First-principles data

Task: estimate the r2SCAN+rVV10 result for P-6m2 WN(10-10) on P21/c ZrO2(110) (remark: this method failed a lab check: work of separation).
Answer: work of separation 1.59 J/m²

Q: What does r2SCAN+rVV10 give for bilayer AlSe (remark: this method failed a lab check: work of separation)?
A: The work of separation is 0.223 J/m².